Computed values

Calculations on ZnAu₂Al (No. 194) with DFT-HSE06 yield a density of states N(E) averaged over approximately EF ± 0.2 eV of 0.179 states/eV per atom.
Calculations on Pd5Ge2Si3 (P4/mmm) with DFT-r2SCAN yield a density of states N(E) averaged over approximately EF ± 0.2 eV of 0.406 states/eV per atom.
Calculations on HfTaAg (No. 129) with HSE03 yield a density of states N(E) averaged over approximately EF ± 0.2 eV of 0.687 states/eV per atom.
With DFT-PBEsol, we obtain for SrCdSi (No. 119) a density of states N(E) averaged over approximately EF ± 0.2 eV of 0.535 states/eV per atom, a polycrystalline shear modulus in the Voigt-Reuss-Hill approximation of 27.40 GPa, a modulus of elasticity (Hill average) of 69.50 GPa, an elastic constant C11 of 72.30 GPa, an elastic constant C12 of 39.41 GPa and an elastic constant C13 of 28.75 GPa.
With DFT-HSE06, we obtain for CoPtSi₄ (No. 123) (at 12 GPa) a density of states N(E) averaged over approximately EF ± 0.2 eV of 0.192 states/eV per atom.
With DFT (LDA), we obtain for Y3RuNi2 (P4/mmm) a density of states N(E) averaged over approximately EF ± 0.2 eV of 0.553 states/eV per atom.
With DFT-PBEsol, we obtain for YAu5As (P4/mmm) (on the lattice of YPt5As) a density of states N(E) averaged over approximately EF ± 0.2 eV of 0.409 states/eV per atom.
With r2SCAN+SOC, we obtain for TiRh₇ (No. 225) a density of states N(E) averaged over approximately EF ± 0.2 eV of 0.846 states/eV per atom.
Calculations on Sr₂Ir₃Au (No. 166) with DFT-HSE06 yield a density of states N(E) averaged over approximately EF ± 0.2 eV of 0.657 states/eV per atom.
Calculations on YZn₃Al₂ (No. 191) with DFT (LDA) yield a density of states N(E) averaged over approximately EF ± 0.2 eV of 0.470 states/eV per atom.
Calculations on Ti₂HfZn (No. 139) with rev-vdW-DF2 yield a density of states N(E) averaged over approximately EF ± 0.2 eV of 0.921 states/eV per atom and a mean Fermi speed of 2.232 10⁵ m/s.
Calculations on Ta₃Ir₅ (No. 38) with DFT-HSE06 yield a density of states N(E) averaged over approximately EF ± 0.2 eV of 0.350 states/eV per atom.
With DFT (LDA), we obtain for Sr₂Zn₃ (No. 71) a density of states N(E) averaged over approximately EF ± 0.2 eV of 0.529 states/eV per atom.
With DFT-HSE06, we obtain for GaSb₃As₄ (No. 164) a density of states N(E) averaged over approximately EF ± 0.2 eV of 0.322 states/eV per atom.
With DFT-PBEsol, we obtain for Cr₆O (No. 162) a density of states N(E) averaged over approximately EF ± 0.2 eV of 1.064 states/eV per atom, a polycrystalline shear modulus in the Voigt-Reuss-Hill approximation of 58.35 GPa, a modulus of elasticity (Hill average) of 163.4 GPa, an elastic constant C11 of 391.1 GPa, an elastic constant C12 of 211.9 GPa and an elastic constant C13 of 203.7 GPa.
Calculations on Ta₅Zn (No. 189) with DFT-r2SCAN yield a density of states N(E) averaged over approximately EF ± 0.2 eV of 1.279 states/eV per atom, a directionally averaged bare plasma frequency of 4.034 eV, a ħω_p,ab of 4.114 eV, an intraband plasma frequency ωp (E ∥ c) of 3.870 eV, an orientation-averaged ρλ product of 8.843 10⁻¹⁶ Ω m² and a ρλ perpendicular to the c-axis of 8.664 10⁻¹⁶ Ω m².